Calculated properties

Within r2SCAN + SOC, tetragonal Sc5Co4Ni (P4/mmm) is found to have a spin part of the magnetisation of 0.09 T.